Computed values

Compound & Symmetry & Case & Method & Remark & Result \\
\hline
CaZnO2 & P-4m2 & - & SevenNet-l3i5 (machine-learned potential) & - & arithmetic mean of the Voigt and Reuss shear moduli 24.06 GPa; Young's modulus E in the Hill approximation 66.60 GPa; stiffness matrix element C11 153.7 GPa; stiffness matrix element C12 61.00 GPa; stiffness matrix element C13 87.54 GPa; stiffness matrix element C33 97.15 GPa \\
trigonal GaNO$_4$ & P3$_1$21 & - & LDA & - & average volume per atom 9.6 Å³/atom \\
orthorhombic CoMnPd$_3$Pt$_3$ & Pmm2 & +6.75% [010]/[100] shear strain & LDA & - & DOS within ~0.2 eV of E$_F$ 1.320 states/eV per atom; spin polarization near E$_F$ -38.29 %; maximum local spin moment 3.729 μB \\
hexagonal InO$_3$Sc & P6$_3$/mmc & - & PBEsol & without LO-TO splitting & maximum zone-center phonon frequency (no LO-TO splitting) 640 cm-1 \\
In4Ga4S3Se5 & P3m1 & - & PBE+D3(BJ) & - & directionally averaged hole effective mass (harmonic mean) 0.252 m_e \\
CrZrHfN3 & I4mm & - & PBEsol & - & net spin moment 0.42 μ_B/atom \\
orthorhombic BaCs$_2$Si$_4$ & Ima2 & - & PET-OMat-S (machine-learned potential) & without LO-TO splitting & maximum zone-center phonon frequency (no LO-TO splitting) 483 cm-1 \\
ZrOS & P-4m2 & at 10 GPa & PBE0@PBE & - & computed band gap E$_g$ 4.13 eV \\
orthorhombic AsGa$_2$P & Pmn2$_1$ & under biaxial strain of +2% in the (001) plane, other dimensions fixed & PBE+D3(BJ) & - & E$_{strain}$ 9.012 meV per atom; avg. in-plane stress (+ = tension) 3.208 GPa \\
In5ScN6 & R3 & on the lattice of In5AlN6 & r2SCAN & - & mean nearest-neighbor separation 2.101 Å; average Sc-site bond length (4 nearest neighbors) 2.072 Å \\
orthorhombic O$_6$PbSrTi$_2$ & Imm2 & - & PBE & - & electron effective mass 0.70 m_e \\
monoclinic AlGaO$_6$Sc$_2$ & Cm & - & WC & doubtful: it includes the strain energy of another functional's geometry & formation energy from the elements -3.05 eV atom⁻¹ \\